According to PBEsol, Sr substituting for Ca in Ca2Ni4InSb3 (space group C222) (1 in 6) has an electronic DOS in a window of about ±0.4 eV centered on the Fermi energy of 0.553 states/eV per atom.